Computed values

B3LYP-D4/C-PCM run on aqueous-phase first transition state for Al-N bond cleavage of Al(OH)₂(H₂O)-NHAl(OH)₂(H₂O), an AlN cluster model, by HF₂⁻ in the presence of NH₄⁺, 3 further explicit waters, etchant at 1 mol/L, its parts already together, a path on which the metal first binds the new group; at this point: Al-F forms finished: Al–N_LG distance (LG: leaving group) = 1.909 Å, magnitude of the unstable-mode frequency = 97 1/cm, bond-forming Al–F distance = 2.579 Å, ∠(forming bond, bond to LG) = 78 degrees
PW6B95-D3(BJ) on a saddle from the learned potential OrbMol-v2 run on gas-phase reaction WF6 + Si(OH)3(Si(OH)3) → W(Si(OH)3)F5 + SiF(OH)3, second reactant: a molecular model of an oxygen vacancy, which is an Si-Si bond; surface modeled: silica (remark: not checked against measurements; DFT didn't confirm this saddle) finished: electronic energy of the singlet transition state relative to the separated reactants = 96.3 kJ mol⁻¹
RPBE//r2SCAN+rVV10 run on hydroxylated monoclinic HfO2(-111), with 2.3 terminal OH and 2.3 bridging OH per nm², reaction O-H* + V(NMe2)4 → O-V(NMe2)3* + HNMe2 (first ligand exchange), 1.31 nm² cell (remark: not checked against measurements) finished: pre-reaction adsorption energy, negative when bound = 1.08 eV, energy of reaction between isolated reactants and isolated products = 0.22 eV, reaction energy from separated reactants to separated products, best site found = -0.22 eV, pre-desorption reaction energy, from separated reactants to adsorbed products = 0.90 eV, desorption energy of the volatile product = -0.68 eV
RPBE//rev-vdW-DF2 run on dissociation of Mo(acac)2* into Mo(CH₃C(O)CHC(CH₂)O)(acac)* and H* on the Mo(111) surface, acac: acetylacetonate (remark: this method puts whole depositions too far uphill) finished: reaction energy with each species adsorbed separately = -0.17 eV